- Al3Cu (space group #164): DFT-PBEsol density of states N(E) averaged over approximately E_F ± 0.4 eV 0.317 states/eV per atom
- Ti3GaBe2 (space group #164): DFT-PBE density of states N(E) averaged over approximately E_F ± 0.4 eV 0.696 states/eV per atom